DFT results

With r2SCAN, we obtain for Be on Ga's site in ZnInGaO4 (R3m) (ordered model, charge +1) an interatomic distance r(Be–O) to the 5th closest O atom of 2.46 angstrom and a Be–O stretching force constant for the 5th nearest O atom of 0.6 eV/Å².